Relaxed structures from a DFT study of Si2H6 adsorbed on Si-terminated MnP-type RhSi(011) (axes b < a < c) precovered with 8.8 Cl per nm²

They can include metastable forms and reference structures, such as a clean host or a free molecule. Learned potentials proposed many of the starting structures, and made any amorphous part.

A slab (Cl14H6Rh48Si50), relaxed in rev-vdW-DF2 with the first 48 atoms held:
118
Lattice="13.2151 0 0 -5.5688 11.9845 0 0 0 27.5" pbc="T T F"
Si 12.645 1.027 6
Si 5.431 1.414 6
Si 7.949 4.023 6
Si 0.735 4.41 6
Si 3.253 7.019 6
Si 9.255 7.406 6
Si -1.443 10.016 6
Si 4.559 10.403 6
Rh 10.353 0.718 6.726
Rh 1.421 2.201 6.726
Rh 5.657 3.714 6.726
Rh 9.94 5.197 6.726
Rh 0.961 6.71 6.726
Rh 5.244 8.194 6.726
Rh -3.735 9.707 6.726
Rh 0.548 11.19 6.726
Rh 3.475 0.243 6.992
Rh 7.711 1.756 6.992
Rh -1.221 3.239 6.992
Rh 3.015 4.752 6.992
Rh 7.298 6.235 6.992
Rh -1.681 7.748 6.992
Rh 2.602 9.231 6.992
Rh 6.838 10.744 6.992
Si 3.701 2.543 7.718
Si 9.702 2.93 7.718
Si -0.995 5.539 7.718
Si 5.006 5.926 7.718
Si 7.524 8.535 7.718
Si 0.31 8.922 7.718
Si 2.828 11.531 7.718
Si -4.386 11.918 7.718
Si 0.161 2.173 8.795
Si 6.162 2.559 8.795
Si 8.68 5.169 8.795
Si 1.466 5.556 8.795
Si 3.984 8.165 8.795
Si -3.23 8.552 8.795
Si -0.712 11.161 8.795
Si 5.289 11.548 8.795
Rh 6.848 0.35 9.521
Rh 11.084 1.863 9.521
Rh 2.152 3.346 9.521
Rh 6.388 4.859 9.521
Rh -2.544 6.343 9.521
Rh 1.692 7.856 9.521
Rh 5.975 9.339 9.521
Rh -3.004 10.852 9.521
Rh 4.247 1.415 9.733
Rh -0.95 8.931 9.713
Rh 8.447 2.935 9.784
Rh -0.458 4.401 9.791
Rh 3.752 5.929 9.789
Rh 8.048 7.381 9.754
Rh 3.362 10.398 9.797
Rh 7.571 11.925 9.8
Si 9.098 0.73 10.519
Si 1.965 1.069 10.483
Si 4.403 3.714 10.513
Si 10.479 4.077 10.513
Si -0.285 6.729 10.465
Si 5.781 7.066 10.505
Si 8.238 9.71 10.511
Si 1.069 10.051 10.512
Si 5.623 0.383 11.643
Si 11.638 0.822 11.612
Si 0.951 3.385 11.604
Si 6.929 3.788 11.594
Si 9.495 6.437 11.647
Si 2.25 6.787 11.594
Si 4.796 9.415 11.607
Si -2.422 9.8 11.702
Rh 3.31 0.152 12.189
Rh -1.688 7.571 12.163
Rh 7.62 1.575 12.288
Rh -1.355 3.116 12.325
Rh 2.924 4.566 12.296
Rh 7.176 6.095 12.264
Rh 2.492 9.065 12.303
Rh 6.768 10.587 12.34
Rh 8.815 8.609 12.437
Rh 0.694 1.151 12.493
Rh 5.002 2.622 12.493
Rh 9.188 4.137 12.453
Rh 0.314 5.612 12.471
Rh 4.53 7.138 12.486
Rh -0.143 10.129 12.467
Rh 4.135 11.616 12.498
Si 9.811 1.982 13.344
Si 5.113 4.955 13.347
Si -1.961 5.354 13.296
Si 0.393 7.931 13.312
Si 6.591 8.249 13.301
Si -4.13 10.926 13.286
Si 1.874 11.22 13.336
Si 2.787 2.186 13.357
Cl 6.362 1.912 14.389
Cl -0.458 2.144 14.401
Cl 1.667 4.961 14.383
Cl 8.017 5.104 14.357
Cl 3.332 8.094 14.389
Cl 5.541 10.981 14.413
Cl -3.901 10.685 15.323
Cl 9.698 2.013 15.403
Cl 2.822 2.108 15.418
Cl 4.995 4.97 15.406
Cl -2.053 5.449 15.353
Cl 0.18 8.105 15.358
Cl 6.769 8.135 15.355
Cl 1.989 11.105 15.397
H -0.987 11.483 16.064
Si -0.843 11.603 17.543
H 7.319 1.507 17.617
H 5.247 2.769 17.633
H -0.15 10.381 18.056
H -2.21 11.658 18.148
Si 5.925 1.542 18.15
H 5.99 1.631 19.64

A slab (Cl14H6Rh48Si50), relaxed in rev-vdW-DF2 with the first 48 atoms held:
118
Lattice="13.2151 0 0 -5.5688 11.9845 0 0 0 27.5" pbc="T T F"
Si 12.645 1.027 6
Si 5.431 1.414 6
Si 7.949 4.023 6
Si 0.735 4.41 6
Si 3.253 7.019 6
Si 9.255 7.406 6
Si -1.443 10.016 6
Si 4.559 10.403 6
Rh 10.353 0.718 6.726
Rh 1.421 2.201 6.726
Rh 5.657 3.714 6.726
Rh 9.94 5.197 6.726
Rh 0.961 6.71 6.726
Rh 5.244 8.194 6.726
Rh -3.735 9.707 6.726
Rh 0.548 11.19 6.726
Rh 3.475 0.243 6.992
Rh 7.711 1.756 6.992
Rh -1.221 3.239 6.992
Rh 3.015 4.752 6.992
Rh 7.298 6.235 6.992
Rh -1.681 7.748 6.992
Rh 2.602 9.231 6.992
Rh 6.838 10.744 6.992
Si 3.701 2.543 7.718
Si 9.702 2.93 7.718
Si -0.995 5.539 7.718
Si 5.006 5.926 7.718
Si 7.524 8.535 7.718
Si 0.31 8.922 7.718
Si 2.828 11.531 7.718
Si -4.386 11.918 7.718
Si 0.161 2.173 8.795
Si 6.162 2.559 8.795
Si 8.68 5.169 8.795
Si 1.466 5.556 8.795
Si 3.984 8.165 8.795
Si -3.23 8.552 8.795
Si -0.712 11.161 8.795
Si 5.289 11.548 8.795
Rh 6.848 0.35 9.521
Rh 11.084 1.863 9.521
Rh 2.152 3.346 9.521
Rh 6.388 4.859 9.521
Rh -2.544 6.343 9.521
Rh 1.692 7.856 9.521
Rh 5.975 9.339 9.521
Rh -3.004 10.852 9.521
Rh 4.249 1.417 9.734
Rh -0.95 8.93 9.713
Rh 8.447 2.936 9.786
Rh -0.458 4.401 9.79
Rh 3.752 5.931 9.788
Rh 8.047 7.382 9.756
Rh 3.362 10.398 9.799
Rh 7.571 11.923 9.802
Si 9.097 0.729 10.522
Si 1.965 1.069 10.48
Si 4.404 3.717 10.508
Si 10.479 4.078 10.512
Si -0.286 6.729 10.465
Si 5.781 7.067 10.508
Si 8.236 9.709 10.515
Si 1.071 10.05 10.509
Si 5.626 0.38 11.645
Si 11.636 0.818 11.612
Si 0.954 3.382 11.603
Si 6.931 3.793 11.595
Si 9.493 6.438 11.648
Si 2.25 6.79 11.595
Si 4.795 9.418 11.608
Si -2.425 9.793 11.7
Rh 3.311 0.148 12.182
Rh -1.69 7.564 12.167
Rh 7.619 1.579 12.29
Rh -1.354 3.111 12.317
Rh 2.926 4.566 12.292
Rh 7.177 6.1 12.273
Rh 2.49 9.068 12.308
Rh 6.767 10.589 12.349
Rh 8.814 8.611 12.444
Rh 0.697 1.149 12.493
Rh 5.002 2.617 12.483
Rh 9.19 4.137 12.454
Rh 0.319 5.606 12.463
Rh 4.528 7.142 12.487
Rh -0.15 10.12 12.456
Rh 4.129 11.616 12.507
Si 9.81 1.981 13.345
Si 5.115 4.958 13.339
Si -1.952 5.344 13.29
Si 0.389 7.928 13.314
Si 6.585 8.255 13.303
Si -4.124 10.927 13.288
Si 1.862 11.223 13.336
Si 2.793 2.181 13.356
Cl 6.378 1.966 14.385
Cl -0.456 2.141 14.396
Cl 1.672 4.948 14.379
Cl 8.056 5.147 14.366
Cl 3.326 8.1 14.394
Cl 5.53 10.988 14.42
Cl -3.848 10.707 15.322
Cl 9.698 2.008 15.405
Cl 2.856 2.089 15.415
Cl 5.012 4.97 15.399
Cl -1.98 5.349 15.352
Cl 0.169 8.069 15.361
Cl 6.743 8.15 15.36
Cl 1.846 11.124 15.399
H -3.451 7.889 16.45
H 8.75 4.46 17.416
H 6.911 5.99 17.821
Si 9.734 7.477 17.882
Si 8.309 5.643 18.215
H -2.089 7.135 18.307
H -3.955 8.636 18.699
H 8.312 5.265 19.661

A slab (Cl14H6Rh48Si50), relaxed in rev-vdW-DF2 with the first 48 atoms held:
118
Lattice="13.2151 0 0 -5.5688 11.9845 0 0 0 27.5" pbc="T T F"
Si 12.645 1.027 6
Si 5.431 1.414 6
Si 7.949 4.023 6
Si 0.735 4.41 6
Si 3.253 7.019 6
Si 9.255 7.406 6
Si -1.443 10.016 6
Si 4.559 10.403 6
Rh 10.353 0.718 6.726
Rh 1.421 2.201 6.726
Rh 5.657 3.714 6.726
Rh 9.94 5.197 6.726
Rh 0.961 6.71 6.726
Rh 5.244 8.194 6.726
Rh -3.735 9.707 6.726
Rh 0.548 11.19 6.726
Rh 3.475 0.243 6.992
Rh 7.711 1.756 6.992
Rh -1.221 3.239 6.992
Rh 3.015 4.752 6.992
Rh 7.298 6.235 6.992
Rh -1.681 7.748 6.992
Rh 2.602 9.231 6.992
Rh 6.838 10.744 6.992
Si 3.701 2.543 7.718
Si 9.702 2.93 7.718
Si -0.995 5.539 7.718
Si 5.006 5.926 7.718
Si 7.524 8.535 7.718
Si 0.31 8.922 7.718
Si 2.828 11.531 7.718
Si -4.386 11.918 7.718
Si 0.161 2.173 8.795
Si 6.162 2.559 8.795
Si 8.68 5.169 8.795
Si 1.466 5.556 8.795
Si 3.984 8.165 8.795
Si -3.23 8.552 8.795
Si -0.712 11.161 8.795
Si 5.289 11.548 8.795
Rh 6.848 0.35 9.521
Rh 11.084 1.863 9.521
Rh 2.152 3.346 9.521
Rh 6.388 4.859 9.521
Rh -2.544 6.343 9.521
Rh 1.692 7.856 9.521
Rh 5.975 9.339 9.521
Rh -3.004 10.852 9.521
Rh 4.247 1.416 9.734
Rh -0.95 8.93 9.712
Rh 8.447 2.935 9.783
Rh -0.458 4.4 9.791
Rh 3.751 5.931 9.789
Rh 8.047 7.382 9.755
Rh 3.362 10.398 9.798
Rh 7.571 11.924 9.803
Si 9.1 0.728 10.522
Si 1.964 1.07 10.484
Si 4.402 3.717 10.508
Si 10.48 4.076 10.513
Si -0.284 6.728 10.466
Si 5.78 7.068 10.507
Si 8.235 9.71 10.514
Si 1.072 10.05 10.509
Si 5.625 0.381 11.644
Si 11.638 0.821 11.615
Si 0.952 3.383 11.605
Si 6.93 3.79 11.591
Si 9.494 6.437 11.646
Si 2.25 6.79 11.597
Si 4.798 9.419 11.609
Si -2.424 9.796 11.697
Rh 3.312 0.15 12.184
Rh -1.689 7.568 12.163
Rh 7.619 1.578 12.285
Rh -1.354 3.114 12.328
Rh 2.924 4.567 12.293
Rh 7.176 6.097 12.264
Rh 2.492 9.069 12.309
Rh 8.815 8.61 12.44
Rh 6.77 10.59 12.352
Rh 0.7 1.151 12.502
Rh 5.001 2.621 12.484
Rh 9.189 4.136 12.452
Rh 0.315 5.609 12.47
Rh 4.531 7.143 12.489
Rh -0.148 10.122 12.456
Rh 4.13 11.618 12.509
Si 9.81 1.982 13.345
Si 5.113 4.957 13.341
Si -1.96 5.354 13.296
Si 0.392 7.929 13.311
Si 6.59 8.251 13.304
Si -4.119 10.923 13.29
Si 1.864 11.223 13.337
Si 2.793 2.182 13.361
Cl 6.374 1.955 14.376
Cl -0.457 2.143 14.406
Cl 1.668 4.946 14.382
Cl 8.024 5.114 14.353
Cl 3.333 8.103 14.395
Cl 5.531 10.98 14.423
Cl -3.816 10.669 15.318
Cl 9.694 2.014 15.408
Cl 2.864 2.086 15.421
Cl 4.996 4.974 15.404
Cl -2.054 5.437 15.355
Cl 0.18 8.079 15.358
Cl 6.781 8.138 15.359
Cl 1.855 11.129 15.401
H 6.691 2.09 17.212
H 7.834 5.687 17.28
H 9.524 4.149 18.096
Si 6.579 2.966 18.416
Si 8.158 4.699 18.351
H 5.193 3.522 18.474
H 6.804 2.128 19.631
H 8.173 5.415 19.662

A slab (Cl14H6Rh48Si50), relaxed in rev-vdW-DF2 with the first 48 atoms held:
118
Lattice="13.2151 0 0 -5.5688 11.9845 0 0 0 27.5" pbc="T T F"
Si 12.645 1.027 6
Si 5.431 1.414 6
Si 7.949 4.023 6
Si 0.735 4.41 6
Si 3.253 7.019 6
Si 9.255 7.406 6
Si -1.443 10.016 6
Si 4.559 10.403 6
Rh 10.353 0.718 6.726
Rh 1.421 2.201 6.726
Rh 5.657 3.714 6.726
Rh 9.94 5.197 6.726
Rh 0.961 6.71 6.726
Rh 5.244 8.194 6.726
Rh -3.735 9.707 6.726
Rh 0.548 11.19 6.726
Rh 3.475 0.243 6.992
Rh 7.711 1.756 6.992
Rh -1.221 3.239 6.992
Rh 3.015 4.752 6.992
Rh 7.298 6.235 6.992
Rh -1.681 7.748 6.992
Rh 2.602 9.231 6.992
Rh 6.838 10.744 6.992
Si 3.701 2.543 7.718
Si 9.702 2.93 7.718
Si -0.995 5.539 7.718
Si 5.006 5.926 7.718
Si 7.524 8.535 7.718
Si 0.31 8.922 7.718
Si 2.828 11.531 7.718
Si -4.386 11.918 7.718
Si 0.161 2.173 8.795
Si 6.162 2.559 8.795
Si 8.68 5.169 8.795
Si 1.466 5.556 8.795
Si 3.984 8.165 8.795
Si -3.23 8.552 8.795
Si -0.712 11.161 8.795
Si 5.289 11.548 8.795
Rh 6.848 0.35 9.521
Rh 11.084 1.863 9.521
Rh 2.152 3.346 9.521
Rh 6.388 4.859 9.521
Rh -2.544 6.343 9.521
Rh 1.692 7.856 9.521
Rh 5.975 9.339 9.521
Rh -3.004 10.852 9.521
Rh 4.248 1.417 9.734
Rh -0.95 8.93 9.712
Rh 8.447 2.935 9.785
Rh -0.458 4.4 9.791
Rh 3.752 5.931 9.789
Rh 8.047 7.382 9.756
Rh 3.362 10.398 9.798
Rh 7.571 11.924 9.802
Si 9.098 0.729 10.522
Si 1.963 1.07 10.483
Si 4.403 3.717 10.51
Si 10.48 4.077 10.514
Si -0.284 6.728 10.466
Si 5.78 7.067 10.508
Si 8.235 9.71 10.512
Si 1.072 10.05 10.507
Si 5.626 0.382 11.644
Si 11.638 0.821 11.615
Si 0.953 3.383 11.605
Si 6.93 3.791 11.593
Si 9.494 6.436 11.647
Si 2.251 6.79 11.597
Si 4.798 9.419 11.608
Si -2.424 9.795 11.694
Rh 3.313 0.15 12.182
Rh -1.689 7.566 12.163
Rh 7.62 1.579 12.291
Rh -1.354 3.114 12.326
Rh 2.926 4.568 12.295
Rh 7.176 6.097 12.269
Rh 2.492 9.069 12.308
Rh 6.771 10.59 12.349
Rh 8.815 8.608 12.437
Rh 0.7 1.15 12.502
Rh 5.002 2.622 12.488
Rh 9.189 4.136 12.456
Rh 0.316 5.608 12.47
Rh 4.533 7.145 12.492
Rh -0.15 10.12 12.452
Rh 4.129 11.617 12.507
Si 9.812 1.981 13.346
Si 5.113 4.958 13.345
Si -1.959 5.352 13.297
Si 0.392 7.93 13.31
Si 6.592 8.252 13.305
Si -4.116 10.922 13.284
Si 1.861 11.225 13.331
Si 2.793 2.182 13.361
Cl 6.375 1.962 14.386
Cl -0.458 2.144 14.403
Cl 1.669 4.947 14.383
Cl 8.029 5.119 14.36
Cl 3.334 8.108 14.396
Cl 5.529 10.976 14.417
Cl -3.786 10.649 15.305
Cl 9.701 1.998 15.409
Cl 2.851 2.08 15.42
Cl 4.997 4.977 15.406
Cl -2.044 5.432 15.356
Cl 0.183 8.077 15.358
Cl 6.788 8.15 15.361
Cl 1.838 11.126 15.392
H 12.529 0.479 16.887
H 4.405 9.737 17.088
Si 6.765 11.647 18.122
H 3.578 11.778 18.111
H 7.798 10.568 18.152
Si 4.618 10.708 18.203
H 12.539 0.544 19.311
H 4.439 9.986 19.499

A slab (Cl14H6Rh48Si50), relaxed in rev-vdW-DF2 with the first 48 atoms held:
118
Lattice="13.2151 0 0 -5.5688 11.9845 0 0 0 27.5" pbc="T T F"
Si 12.645 1.027 6
Si 5.431 1.414 6
Si 7.949 4.023 6
Si 0.735 4.41 6
Si 3.253 7.019 6
Si 9.255 7.406 6
Si -1.443 10.016 6
Si 4.559 10.403 6
Rh 10.353 0.718 6.726
Rh 1.421 2.201 6.726
Rh 5.657 3.714 6.726
Rh 9.94 5.197 6.726
Rh 0.961 6.71 6.726
Rh 5.244 8.194 6.726
Rh -3.735 9.707 6.726
Rh 0.548 11.19 6.726
Rh 3.475 0.243 6.992
Rh 7.711 1.756 6.992
Rh -1.221 3.239 6.992
Rh 3.015 4.752 6.992
Rh 7.298 6.235 6.992
Rh -1.681 7.748 6.992
Rh 2.602 9.231 6.992
Rh 6.838 10.744 6.992
Si 3.701 2.543 7.718
Si 9.702 2.93 7.718
Si -0.995 5.539 7.718
Si 5.006 5.926 7.718
Si 7.524 8.535 7.718
Si 0.31 8.922 7.718
Si 2.828 11.531 7.718
Si -4.386 11.918 7.718
Si 0.161 2.173 8.795
Si 6.162 2.559 8.795
Si 8.68 5.169 8.795
Si 1.466 5.556 8.795
Si 3.984 8.165 8.795
Si -3.23 8.552 8.795
Si -0.712 11.161 8.795
Si 5.289 11.548 8.795
Rh 6.848 0.35 9.521
Rh 11.084 1.863 9.521
Rh 2.152 3.346 9.521
Rh 6.388 4.859 9.521
Rh -2.544 6.343 9.521
Rh 1.692 7.856 9.521
Rh 5.975 9.339 9.521
Rh -3.004 10.852 9.521
Rh 8.065 7.391 9.715
Rh 3.352 10.373 9.747
Rh 7.586 11.944 9.747
Rh 4.215 1.399 9.796
Rh 8.448 2.945 9.791
Rh -0.453 4.403 9.787
Rh 3.745 5.923 9.776
Rh -0.948 8.937 9.776
Si 9.117 0.718 10.485
Si 4.394 3.717 10.517
Si 10.496 4.086 10.525
Si -0.288 6.724 10.475
Si 5.78 7.073 10.456
Si 8.214 9.731 10.465
Si 1.082 10.053 10.493
Si 1.913 1.075 10.606
Si 5.622 0.389 11.575
Si 0.922 3.33 11.64
Si 6.92 3.804 11.637
Si 9.422 6.312 11.622
Si 2.202 6.714 11.587
Si 4.81 9.391 11.633
Si -2.482 9.755 11.624
Si 11.692 0.801 11.673
Rh 7.088 6.141 12.178
Rh -1.772 7.542 12.161
Rh 2.459 9.064 12.236
Rh 6.824 10.551 12.235
Rh 3.334 0.094 12.346
Rh 7.62 1.518 12.284
Rh 2.964 4.511 12.326
Rh 8.79 8.53 12.345
Rh -1.411 3.13 12.358
Rh 9.139 4.049 12.426
Rh 0.322 5.619 12.443
Rh 4.452 7.106 12.41
Rh 4.13 11.553 12.393
Rh 5.023 2.562 12.46
Rh -0.188 10.135 12.473
Rh 0.701 1.127 12.822
Si 9.891 1.833 13.239
Si 6.551 8.262 13.246
Si 5.193 4.97 13.288
Si 0.397 7.933 13.282
Si -4.243 10.826 13.314
Si 1.91 11.203 13.272
Si 2.801 2.272 13.437
H -0.452 2.207 13.602
Si 10.915 4.563 14.149
Cl -2.436 6.768 14.342
Cl 3.337 8.087 14.322
Cl 6.476 1.972 14.368
Cl 1.597 4.931 14.382
Cl -1.189 11.243 14.409
H 9.992 1.709 14.73
Cl 8.815 4.362 14.914
H 5.226 11.033 15.028
Cl -3.881 9.814 15.115
Si 0.225 0.951 15.297
Cl 5.364 4.99 15.345
Cl 6.474 8.248 15.306
Cl 2.129 11.13 15.332
Cl 0.337 8.013 15.354
Cl 3.183 2.316 15.48
H 0.237 2.333 15.836
H 1.317 0.224 15.995
Cl -1.416 4.269 16.003
Si 5.884 11.901 16.064
H 10.447 0.878 16.602
Cl 6.446 10.732 17.689
